Simulation summary

crystal & space group & system & functional & remark & result \\
\hline
monoclinic Ta$_3$Nb$_3$AsP$_5$ & Cm & $\mathrm{Va_{P}}^{×}$ (next to 2 Nb and 4 Ta), calculated in a cell of 36 atoms & hybrid DFT (HSE06) & - & theoretical gap between filled and empty levels 0.000 eV \\
YAsS & Pnma & P substituting for S, 1 in 16 & hybrid DFT (HSE06) & doubtful: a hybrid seldom loses a moment, so this one has probably kept a false state from its start & theoretical gap between filled and empty levels 0.000 eV; net spin moment of the cell 0.000 μB; largest spin moment on one atom 0.003 μB \\